Simulation summary

1. MgZn3Si2O8 [Imm2], neutral Zn vacancy (4-fold site), 28-atom cell: vdW-DF-cx net spin magnetic moment per cell 1.994 Bohr magnetons, max. atomic spin moment ms 0.336 Bohr magnetons
2. Sb₂SSeTe, neutral sulfur vacancy (site 1 of 2) in a sheet, 20-atom supercell: HSEsol ionization potential 4.57 eV
3. NaTlCl₄ [I4₁/a]: r²SCAN volume 26.6 Å3/atom
4. Mg₂Ga [P6₃/mmc], (101̄1) slab, 10.6 Å thick: HSE calculated bandgap energy 0.00 eV
5. β-cobalt, (111) slab, 8.0 Å thick: DFT-LDA surface formation energy 2.67 J/m²; vs expt.: Co (Fm-3m): mean surface energy = 2.282 J/m² (high temperature, near melting point)
6. CuInSn₂ [P4/mmm], (110) slab, 11.3 Å thick: r²SCAN calculated bandgap energy 0.00 eV
7. Ca₃Sn [P6₃/m], (0001) slab, 11.0 Å thick: HSE (remark: doubtful: it includes the strain energy of another functional's geometry) surface formation energy 0.65 J/m²
8. RaPtBr₅Cl [Cm]: mBEEF volume 33.5 Å3/atom
9. BaIn₂Ir₄Sn₄ [I4̄2m], (100) slab, 10.6 Å thick: GGA-PBEsol electron work function 4.29 eV
10. La₂RhAs₂ [P6₃/mmc], (101̄0) slab, 11.0 Å thick: HSE electron work function 3.16 eV
11. GeSiO4 [Cmmm], As substituting for O (next to 2 Ge and 1 Si), 1 in 32: HISS calculated widest DOS gap near the Fermi level EF 2.795 eV, calculated HOMO-LUMO gap 2.795 eV, net spin magnetic moment per cell 1 Bohr magnetons, max. atomic spin moment ms 0.404 Bohr magnetons
12. Li₂PbGeCl₆ [R3]: HSE calculated bandgap energy 4.76 eV
13. PbZnO₂ [P4mm], two-dimensional structure, 2L: r²SCAN (remark: doubtful) ionization potential 4.01 eV
14. Ir₄Ru [I4/m]: PBEsol+DMFT largest persistent d-electron local moment in the paramagnet 0.109 Bohr magnetons, largest instantaneous d-shell magnetic moment 1.564 Bohr magnetons, quasiparticle mass enhancement factor m*/mb 1.048
15. Y₂IrRh₃Ge₄ [C222], silicon-on-germanium substitution (next to 1 Ge and 4 Rh), 1 in every 12 substituted: PET-OMAD-S (machine-learned potential) energy of substitution -0.64 eV
16. Pt₂Cu [Pnma], (001) slab, 16.2 Å thick: N12 density of states within about 0.2 eV of the Fermi energy 0.895 states/eV per atom